Simulation summary

Formula & Space group & Case & Theory & Remark & Result \\
\hline
V$_{2}$TaN (001) & C2/m & film 8.4 angstroms in thickness & r²SCAN & doubtful & magnetic moment 0.4 Bohr magnetons per atom \\
MgCdZn5O7 & R3m & neutral O vacancy (site 2 of 7), 42-atom cell, from the pure elements & HSE & - & E$_{form}$ 4.1 eV \\
Ca$_{4}$Sr$_{8}$Ba (100) & I4/m & film 14.8 angstroms in thickness & SOGGA & - & vacuum work function 2.6 eV \\
Cs2Sr2AsBi & P4mm & Te substituting for Bi, 1 in 4 & r²SCAN & - & unit cell dimension a 5.608 Å; unit-cell parameter c 8.772 Å; average nearest-neighbor distance at the 5-coordinate dopant site 3.446 Å; lattice volume change on a per-atom basis 0.087 % \\
MnTa (110) & Pm-3m & film 6.4 angstroms in thickness & optB88-vdW & - & vacuum work function 4.5 eV \\
LaPd3Ge & Imma & - & SOGGA & - & atomic volume 19 Å^3/atom \\
Mo$_{2}$TlO$_{2}$Cl$_{7}$ & P-1 & neutral V$_{\mathrm{O}}$ (site 1 of 2), 24-atom host supercell, chemical potentials taken from the elemental phases & HSE & doubtful: it includes the strain energy of another functional's geometry & E$_{form}$ 3.0 eV \\
HfTiS2Se2 & C2/m & sheet, 1 layer & HSE06+D3 & - & ionization potential (IP) 6.0 eV \\
GaGeS & C2/m & - & PET-OMat-S+D3(BJ) (machine-learned potential) & - & atomic volume 22 Å^3/atom \\
AlLuMgO$_{4}$ (11-20) & R3m & film 5.0 angstroms in thickness & optB88-vdW & - & electron affinity (EA) 2.2 eV \\
AmOBr & P4/nmm & neutral Cu$_{\mathrm{i}}$, 24-atom host supercell & GGA-PBEsol & doubtful & DOS near E$_{F}$ (about ±0.4 eV) 1.325 states/eV per atom; spin polarisation in the vicinity of the Fermi level 100 % \\
ZrS$_{2}$Br$_{2}$ & P-1 & two-dimensional (2D) nanosheet, 4L & r2SCAN+D3(BJ) & doubtful: the cell may not be fully relaxed & thickness d from the bottommost to the topmost atom 23.26 Å; avg. interlayer spacing 6.432 Å \\
CrB$_{4}$ (001) & Pnnm & film 4.2 angstroms in thickness & PBEsol+DMFT & - & calculated bandgap 0.0 eV \\
Mn$_{6}$Ge$_{2}$P & P-62m & - & HSEsol & - & DOS near E$_{F}$ (about ±0.2 eV) 0.394 states/eV per atom; spin polarisation in the vicinity of the Fermi level -8.06 %; largest single-site spin moment (m$_{max}$) 3.649 μB \\
Bi$_{3}$GaHf$_{2}$ & P-4m2 & neutral V$_{\mathrm{Bi}}$ (5-fold site), 24-atom host supercell, chemical potentials taken from the elemental phases & GGA-PBEsol & - & E$_{form}$ 2.8 eV \\
bcc Nb & - & - & WC & - & DOS near E$_{F}$ (about ±0.4 eV) 1.419 states/eV per atom \\
Al$_{4}$Ag & I4/m & Sn$_{\mathrm{Al}}$ (site 1 of 2), 1 out of 32 & r²SCAN & - & DOS near E$_{F}$ (about ±0.4 eV) 0.354 states/eV per atom \\
Y-Mn-Co compound YMnCo4 & #216 & neutral yttrium vacancy, 24-atom simulation cell & HSE & doubtful & M$_{tot}$ per cell 43.16 μB \\
Au$_{2}$MnMg & P4/mmm & Ag$_{\mathrm{Mg}}$, 1 out of 8 & SevenNet-l3i5 (machine-learned potential) & - & ΔE$_{sub}$ 0.7 eV \\
Pb$_{3}$SeTe$_{2}$ (010) & Pmmn & film 12.7 angstroms in thickness & rSCAN & - & electron affinity (EA) 3.4 eV \\
CoFeLaB$_{2}$ & I-4m2 & - & BEEF-vdW & doubtful: the average over energy may be far from the value at the Fermi level itself, and can even change the other way & DOS near E$_{F}$ (about ±0.4 eV) 0.629 states/eV per atom \\
ZrFeCo4 & F-43m & neutral Fe-on-Co antisite, 24-atom cell & r²SCAN & - & average outward displacement of the defect's nearest neighbors -0.002 Å; largest atomic shift in the host crystal 0.027 Å \\
In$_{6}$ZnBa & P4/mmm & neutral V$_{\mathrm{In}}$ (next to 3 In and 2 Zn), 32-atom host supercell & HSE & - & DOS near E$_{F}$ (about ±0.4 eV) 0.278 states/eV per atom \\
Ta$_{2}$Hf$_{5}$C$_{7}$ & P-1 & neutral V$_{\mathrm{C}}$ (next to 5 Hf and 1 Ta), 28-atom host supercell, chemical potentials taken from the elemental phases & OFR2 & doubtful: it includes the strain energy of another functional's geometry & E$_{form}$ 1.7 eV \\
PdRh & - & slab model of the (11-20) surface, thickness ~10 Å, Li replacing the outermost Pd atoms & GGA-PBEsol & - & average nearest-neighbor distance ⟨d$_{NN}$⟩ 2.604 Å; thickness d from the bottommost to the topmost atom 8.308 Å; first-neighbor distance from a substitutional site to the film's host atoms 2.609 Å \\
Ag$_{3}$Ni$_{2}$PtO$_{6}$ & C2/m & neutral V$_{\mathrm{O}}$ (site 1 of 2), 36-atom host supercell, chemical potentials taken from the elemental phases & r2SCAN+rVV10 & doubtful: it includes the strain energy of another functional's geometry & E$_{form}$ 2.6 eV \\
MnMg$_{3}$N$_{3}$ & Cmcm & neutral V$_{\mathrm{Mg}}$ (5-fold site), 28-atom host supercell, chemical potentials taken from the elemental phases & BEEF-vdW & doubtful: it includes the strain energy of another functional's geometry & E$_{form}$ 2.7 eV \\
MoW$_{2}$Nb$_{2}$ (110) & Fmm2 & film 7.8 angstroms in thickness & AM05 & doubtful: it includes the strain energy of another functional's geometry & surface formation energy 3.5 J/m2 \\
NiPdCo$_{4}$ & P-6m2 & neutral V$_{\mathrm{Pd}}$, 54-atom host supercell, chemical potentials taken from the elemental phases & GGA-PBEsol & - & E$_{form}$ 0.9 eV \\
Zr$_{2}$Hf$_{4}$C$_{3}$N$_{3}$ & Pmm2 & neutral V$_{\mathrm{Zr}}$ (site 2 of 2), 24-atom host supercell, chemical potentials taken from the elemental phases & HSE & doubtful: it includes the strain energy of another functional's geometry & E$_{form}$ 4.8 eV \\
Mo3Sb7 & Im-3m & W substituting for Mo, 8.33% W & r²SCAN & - & DOS near E$_{F}$ (about ±0.4 eV) 0.812 states/eV per atom \\
OsLaGe$_{3}$ (100) & I4mm & film 8.8 angstroms in thickness & r²SCAN & - & surface formation energy 1.2 J/m2 \\